Computed values

## single K atom on free-standing ML 1T-SnS2 with a top-bottom S vacancy pair at the shortest possible separation
RPBE on r2SCAN+rVV10 geometries results
remark: not checked against measurements; the highest hop lies on one face, not in the crossing
barrier to pass through the sheet from where it lands: 1.12 eV

## gas-phase reaction MoF6 + cyclo[NHSiH2NHSiH2] → Mo(cyclo[NSiH2NHSiH2])F5 + HF, second reactant: a molecular model of a silazane ring of two Si; surface modeled: silicon nitride
ωB97X-D3(BJ) results
Mo-F distance (reacting bond in the first reactant): 1.82 Å
Mo-F Mayer bond order (reacting bond in the first reactant): 0.97
Hirshfeld charge on the Mo in the first reactant: 1.15 e

## LaRhIn (P-62m), r2SCAN structure
DFT-HSE06 results
ballistic conductance per area (across the (0001) plane): 0.506 ×10¹⁵ S/m²
ballistic conductance per area (across the (10-10) plane): 0.334 ×10¹⁵ S/m²
ballistic conductance per area (across the (11-20) plane): 0.337 ×10¹⁵ S/m²
ballistic conductance per area (across the (10-11) plane): 0.493 ×10¹⁵ S/m²

## gas-phase ion-pair production with cation rearrangement (e⁻ + C2H5Cl → CH2ClCH2⁺ + H⁻ + e⁻), parent molecule: chloroethane
B2GP-PLYP-D3(BJ)//ωB97X-D3(BJ) results
remark: not checked against measurements
thermochemical threshold energy at 0 K: 11.33 eV

## gaseous SnH3(NH2), name: amidotrihydridotin
binary-encounter-Bethe (BEB) theory on Hartree-Fock orbitals with an ωB97M-V threshold results
remark: not checked against measurements
total electron-impact ionization cross section at 10 eV: 0.0578 Å²
total electron-impact ionization cross section at 12 eV: 0.341 Å²
total electron-impact ionization cross section at 15 eV: 1.42 Å²
total electron-impact ionization cross section at 20 eV: 3.31 Å²
total electron-impact ionization cross section at 30 eV: 5.83 Å²
total electron-impact ionization cross section at 50 eV: 7.55 Å²

## gas-phase reaction Te(CF3)Cl → TeCl + CF3
a collision-limit estimate on ωB97M(2)//PBE0-D3(BJ) results
remark: not checked against measurements; spin-orbit coupling is treated only roughly
log10 of an upper bound on the high-pressure rate constant in s⁻¹ (200 °C): -4.6
log10 of an upper bound on the high-pressure rate constant in s⁻¹ (300 °C): -0.6
log10 of an upper bound on the high-pressure rate constant in s⁻¹ (400 °C): 2.1

## (110)-oriented Si with an otherwise H-saturated surface, reaction SiF4(g) → SiF3* + F* (dissociative adsorption) at two bonded surface atoms (bare Si and bare Si), 1.25 nm² supercell
r2SCAN+rVV10 results
remark: its k-points omit Γ, so the gap may be too wide
highest occupied level of the slab (before the step, relative to vacuum): -5.14 eV
lowest unoccupied level of the slab (before the step, relative to vacuum): -4.16 eV

## Ru_i in amorphous Si3N4, charge +1, Fermi level at the gap centre, ⟨lowest-energy site⟩ averaged over the simulation cells
r2SCAN+rVV10 on r2SCAN geometries results
remark: not checked against measurements; a learned potential made the glass; the guest binds to a flaw of the glass in some cells
solution energy (against bulk Ru): 2.65 eV
solution energy (against a free Ru atom): -4.02 eV

## gas-phase dissociation TeMe(SMe) → TeMe + SMe
B2GP-PLYP-D3(BJ)//ωB97X-D3(BJ) results
remark: not checked against measurements
bond dissociation energy at 0 K: 2.11 eV

## pristine TiN(100), reaction MoCl5 → MoCl4* + Cl* at a full inhibitor layer of acetic acid (bound by AcOH → C2H3O2* + ½ H2; 5.6 per nm²), A = 1.78 nm², P = 10 Pa
transition-state theory on optB88-vdW//r2SCAN+rVV10 results
remark: not checked against measurements; a product has no bond to the surface, and might desorb; each molecule is taken to wait as the bound ion; from a constrained structure, not a true saddle; its electronic state is in doubt; the adsorbed precursor is ionized, so this holds only at about one per cell; the product can fall back, so it assumes a further step that takes 1 s; with estimated vibrations
log10 of the net rate per site in s⁻¹, ignoring competing reactions (250 °C): -20.1
log10 of the net rate per site in s⁻¹, ignoring competing reactions (400 °C): -17.0
log10 of the net rate per site in s⁻¹, ignoring competing reactions (550 °C): -16.6

## amorphous Co35Al65 (a-Co35Al65), generated by melt quenching
LDA on PBEsol geometries results
remark: a learned potential made the glass
density of states at the Fermi level: 0.50 states/(eV atom)

## an isolated pair of neutral Re and Pb atoms, lowest electronic state found, relative to the separate atoms
scalar-relativistic MP2 results
remark: not checked against measurements; lacks spin-orbit coupling, which matters here; less sure, as one determinant describes the pair poorly
interaction energy (1.5 Å apart): 43.69 eV

## gadolinium and gallium co-doped monoclinic Hf0.5Zr0.5O2 (P21/c) on 6.25% and 6.25% of cation sites respectively, with 3.12% of O sites vacant for charge compensation, σ = 0, single SQS configuration, Hf14Zr14Gd2Ga2O62
r2SCAN+rVV10 results
remark: not checked against measurements
Hill bulk modulus: 169 GPa
Hill shear modulus: 79 GPa

## gas-phase protolysis WH2Cp2 + CH3OH → WH(CH3O)Cp2 + H2
ωB97X-D3(BJ) results
reaction entropy at 298 K and 1 bar: -49.1 J/(mol K)
zero-point contribution to the reaction enthalpy: -18.6 kJ/mol

## NHNH adsorbed on W(110)
optB88-vdW//rev-vdW-DF2 results
remark: the same calculation in rev-vdW-DF2 missed its lab check on binding energies
harmonic free energy of adsorption at 10 Pa (200 °C): -2.48 eV
harmonic free energy of adsorption at 10 Pa (300 °C): -2.22 eV
harmonic free energy of adsorption at 10 Pa (400 °C): -1.96 eV

## amorphous oxide with a metal composition of In:Ga:Zn = 1:3:6, O atom (bonded to 2 Ga and 2 Zn; 3.80 Å from the defect) at interstitial H (charge -1; as H on metal; nearest metals Ga at 1.7 Å, Zn at 1.8 Å, Ga at 2.2 Å, Ga at 2.6 Å and In at 3.5 Å)
DFT-r2SCAN results
remark: not checked against measurements; a learned potential made the glass; usually not the lowest form at this charge; without the cell's charged background, about 0.2 eV higher per unit of positive charge; with the core hole its sign may differ
initial-state O 1s binding-energy shift (relative to its element's mean in the defect-free film): 0.32 eV
initial-state O 1s binding-energy shift (relative to the same atom without the defect): -0.14 eV

## Cr–Tl pair (neutral atoms, isolated), lowest state found, classical two-body scattering using the repulsive portion of V(R), COM collision energy
scalar-relativistic r2SCAN results
remark: not checked against measurements
momentum-transfer cross section (at 100 eV): 4.82 Å²
momentum-transfer cross section (at 300 eV): 2.95 Å²
momentum-transfer cross section (at 1000 eV): 1.63 Å²
momentum-transfer cross section (at 3000 eV): 0.886 Å²

## Si2N2O (Cmc21, #36), V_Si defect, charge -1, spin 1/2, about C1 symmetry, nucleus: Si with 1 O at 1.63 Å and 3 N at 1.72 to 1.73 Å, 3.7 Å from the atom with the most spin
PBEsol on HSE06 geometries results
remark: this charge is never the stable one; the isotropic part lacks core polarization
isotropic ²⁹Si hyperfine coupling a: 1.84 MHz
axial ²⁹Si hyperfine coupling b (A∥ = a + 2b): 0.23 MHz

## amorphous SiO2 with 4.1 OH per nm², In atom (in CH3In; bonded to C, and to 2 O of the surface) of the adsorbed product of the step O-H* + O-InMe2* → (O)2InMe* + CH4 (earlier: InMe3 binds at O-H and loses Me as CH4), coverage 0.69 per nm²
PBEsol ΔSCF on r2SCAN+rVV10 geometries results
remark: not checked against measurements; one small patch, and a learned potential made the glass; the surface is metastable, as it has a lower form; the product may have lower forms
core-level In 3d5/2 binding-energy shift (relative to In bonded to 3 C in gaseous InMe3): 1.18 eV

## the reaction MoCl3* → MoCl2* + Cl* on Si-terminated tetragonal MoSi2(112)
harmonic transition-state theory on RPBE//rev-vdW-DF2 results
log10 of the forward rate constant in s⁻¹ (200 °C): 10.2
log10 of the forward rate constant in s⁻¹ (300 °C): 10.6
log10 of the forward rate constant in s⁻¹ (400 °C): 10.8
log10 of the backward rate constant in s⁻¹ (300 °C, per site at unit coverages): 5.0

## the reactant complex of the gas-phase protolysis Pt(acac)2 + N2H4 → Pt(NH2NH)(acac) + Hacac, singlet; Hacac: acetylacetone (enol), acac: acetylacetonate
PBE0-D3(BJ)//ωB97X-D3(BJ) results
remark: not checked against measurements
enthalpy at 298 K relative to the separated reactants: -26.1 kJ/mol

## a-InGaZnO4 at a low density of 5.24 g/cm³, Zn atom (bonded to 4 O at 1.92 to 2.01 Å), undefected host, quenched structure no. 1
r2SCAN with semicore states results
remark: such values missed their lab check; a learned potential made the glass; the sign means little, as η is near 1
quadrupole coupling C_Q of ⁶⁷Zn: 20.1 MHz

## the gas-phase reaction ZrCl → Zr + Cl
ωB97M-V//PBE0-D3(BJ) results
remark: not checked against measurements; spin-orbit coupling is treated only roughly; a ground state's spin is unsure
bond dissociation enthalpy at 298 K: 454.7 kJ/mol
Gibbs energy of reaction at 298 K and 1 bar: 427 kJ/mol
Gibbs energy of reaction at 500 K and 1 bar: 408 kJ/mol
Gibbs energy of reaction at 700 K and 1 bar: 389 kJ/mol

## organosilica glass (SiCOH) with equimolar CH3 and Si (model composition Si22C22O33H66), one Ne atom
rev-vdW-DF2 on r2SCAN+rVV10 geometries results
remark: not checked against measurements; the glass is a bond-switching model; in some cells the gas only turns or shifts at the saddle, or what the saddle joins is unconfirmed, or the barrier is only a lower bound for its path, or one of the path's saddles is unconfirmed, so the barrier may be too low
barrier to permeation (highest point of the easiest path through the glass, relative to the free gas, median over 5 cells): 0.23 eV
barrier to diffusion (highest point of the easiest path through the glass, relative to the lowest site, median over 5 cells): 0.33 eV

## S at the Cu(111)/TiN(111) coincidence interface with Ti-terminated TiN, area per solute 0.66 nm², supercell with 4:3 surface cells, rotation angle 30°, in-plane strains in TiN of -2.4% and -2.4%
RPBE results
remark: the same calculation in r2SCAN missed its lab check; an idealized interface, with no sites tried inside the TiN; the conductor would break within itself first
Rice-Wang change in the work of separation per solute atom (negative if embrittling) (solute on the TiN fracture surface): -3.03 eV

## Rh(CH3CH(CH2)CH3)(PF3)2 adsorbed on the Al/Rh-terminated RhAl(110) surface
RPBE//rev-vdW-DF2 results
remark: the same calculation in rev-vdW-DF2 missed its lab check
formation energy (against Rh(s), CH4(g), HF(g), PH3(g) and H2(g)): 0.54 eV

## 4H-SiC (P63mc), Mg on Si's site, 4H polytype, charge 0, spin 1, on the quasi-cubic site of Si, about Cs symmetry, nucleus: Si with 4 C at 1.86 to 1.90 Å, 1.86 Å from the atom with the most spin
r2SCAN on HSE06 geometries results
net spin on the atom (in its Voronoi cell): 0.001 electrons

## Ag self-diffusion along the Σ11 (113)[1-10] symmetric tilt grain boundary in fcc Ag
DFT-PBEsol results
remark: the same calculation in r2SCAN missed its lab check; may depend on the cell's width
activation energy in the easiest direction minus the bulk's: -0.60 eV

## zirconium oxide ZrO2 (P42/nmc, #137), K_i defect
DFT-HSE06 results
remark: this charge state isn't settled
distance from the K atom to its nearest neighbour, O (charge -1): 2.34 Å

## wurtzite AlN (P63mc, #186), Pt_Al defect
DFT-HSE06 results
remark: spin-orbit coupling matters here, and is left out; less sure for a partly filled d or f shell; the host's gap may be too narrow
transition level above valence band (-1/-2): 3.59 eV
transition level below conduction band (-1/-2): 2.01 eV
transition level above valence band (-2/-3): 4.30 eV
transition level below conduction band (-2/-3): 1.29 eV

## Rh (Fm-3m, #225), F_Rh defect
PBEsol + defect scattering theory results
residual resistivity in the dilute limit: 3.79 μΩ cm per at.%

## CF3CFCH + H dissociation channel of the isolated CF3CF=CH2 molecule, parent molecule: 2,3,3,3-tetrafluoropropene
ωB97M-V//ωB97X-D3(BJ) results
remark: not checked against measurements
bond dissociation energy at 0 K: 4.95 eV